| Crystal | Space group | Method | Result |
|---|---|---|---|
| AgCdAuGeTe4 | I-4 | r2SCAN | cell volume per atom 31.9 Å³ per atom |
| (0001) Cd1 Li2 Te2 surface | P3m1 | r2SCAN+rVV10 | E_surf 0.27 J/m^2 |